Simulation summary

* α-cristobalite SiO2(101) with 4.9 single silanols per nm², reaction OH* + EtSH → SEt* + H2O (surface group's replacement), 1.63 nm² cell: ωB97M-V//r²SCAN+rVV10 (remark: not checked against measurements) adsorption energy before reaction (negative if bound) -0.60 eV, reaction energy (from the separated reactants to the separated products) 0.42 eV, reaction energy (from the separated reactants to the separated products, at the best site found) 0.34 eV, reaction energy (from the separated reactants to the adsorbed products, before desorption) -0.11 eV, desorption energy of the gaseous product 0.53 eV